Simulation summary

When Al substituting for Si (next to 3 C) in Si3C (R3m) (1 in 21) is calculated with GGA-PBEsol, the energy of substitution is -1.10 eV.
We ran rev-vdW-DF2 on a sheet of orthorhombic GeS (Pnma) (4-layer) and found that its cleaving energy is 0.52 J/m2.